First-principles data

SrNiCuAu intermetallic [Pm], +0.5% (100) biaxial strain by r²SCAN => longest Au–neighbour distance in the first coordination sphere 3.320 Å, lattice strain Δd/d<sub>0</sub> of the (100) planes -0.525 %
Au<sub>2</sub>In<sub>3</sub>Sb<sub>2</sub> (gold indium antimonide) [Fmm2], 6 GPa by PBEsol => longest Au–neighbour distance in the first coordination sphere 3.237 Å, volumetric strain -7.449 %